Computed values

With r2SCAN meta-GGA, we obtain for a (010)-oriented ordered Hg0.25Zn0.75O surface [Pmn21] a valence band maximum below the vacuum level of 5.90 eV.
With r2SCAN+rVV10, we obtain for the (0001) surface of GeSiBr [P63/mmc] a valence band maximum below the vacuum level of 5.28 eV.
Calculations on the (102) surface of ZnGa2SnN4 [I-42m] with r2SCAN meta-GGA yield a valence band maximum below the vacuum level of 5.29 eV.
Calculations on a (10-10)-oriented InAlO3 surface [P63/mmc] with r2SCAN meta-GGA yield a valence band maximum below the vacuum level of 5.74 eV.
Calculations on the (110) surface plane of magnesium polonide (MgPo) [F-43m] with r2SCAN+rVV10 yield a valence band maximum below the vacuum level of 5.66 eV.
Calculations on a (11-20)-oriented K6CdTl6Pb6 surface [R-3] with r2SCAN meta-GGA yield a valence band maximum below the vacuum level of 2.29 eV.
With r2SCAN meta-GGA, we obtain for the (310) surface plane of holmium oxysulfate (Ho2O2(SO4)) [C2/c] (remark: 4f levels left out) a valence band maximum below the vacuum level of 7.04 eV.
Calculations on the (001) surface of BaZn2N2 [I41/amd] with r2SCAN meta-GGA yield a valence band maximum below the vacuum level of 3.38 eV.
With r2SCAN meta-GGA, we obtain for the (101) surface of SrCaAuSb [P4/nmm] a valence band maximum below the vacuum level of 3.27 eV.
Calculations on a (0001)-oriented K2BaMo2O8 surface [R-3m] with r2SCAN+rVV10 yield a valence band maximum below the vacuum level of 5.80 eV.
Calculations on the (110) surface of Si4ON4 [Pmc21] with r2SCAN meta-GGA yield a valence band maximum below the vacuum level of 6.19 eV.
With r2SCAN+U, we obtain for the (110) surface of Ca2WO5 [Pna21] a valence band maximum below the vacuum level of 5.86 eV.
With r2SCAN meta-GGA, we obtain for the (10-10) surface of wurtzite InN [P63mc] a valence band maximum below the vacuum level of 5.23 eV.
Calculations on the (001) surface of RuN3Cl2 [P-1] with r2SCAN+rVV10 yield a valence band maximum below the vacuum level of 6.32 eV.
In experiments on CsAu (Pm-3m), the ionisation energy is 4 eV (photoemission threshold). Calculations on the (100) surface plane of caesium auride (CsAu) [Fm-3m] with r2SCAN+rVV10 yield a valence band maximum below the vacuum level of 4.64 eV.
With r2SCAN meta-GGA, we obtain for the (210) surface of Zn2TeS [Pna21] a valence band maximum below the vacuum level of 5.90 eV.